First-principles data

Mg2IrCu3 [R-3m], (01-12) surface by r2SCAN meta-GGA -> work function φ 4.07 eV
MgCdZn2Se4 [I-4] by r2SCAN+rVV10 -> D_calc 4.90 g/cm³, formation energy with respect to competing phases 15 meV per atom, cohesive energy per atom 3.11 eV/atom
Pd13B2 [P-1], (103) surface by RPBE (remark: on (103), next to Pd) -> ΔE‡(O2* dissociation, RPBE) 0.218 eV, final-state energy EFS for O2 dissociation (adjacent fragments, RPBE) -1.37 eV
Cu2MgSnTe4 [I-42m], neutral Te vacancy (V_Te) by HSE06 hybrid DFT -> ΔM_tot per vacancy 0.00 μB
HfV3O9(110) [P2_1/c], on: anion by r2SCAN+U -> adsorption energy of atomic hydrogen on a surface anion -1.01 eV
KNd2CuS4 [Cmcm] by HSE06 hybrid DFT (remark: 4f levels left out) -> theoretical band gap Eg 1.76 eV
aluminum arsenate [I-4] by HSE06 hybrid DFT -> theoretical band gap Eg 6.64 eV
SrPb3S4 [R-3m] by optB86b-vdW -> net spin moment 0.00 μB per atom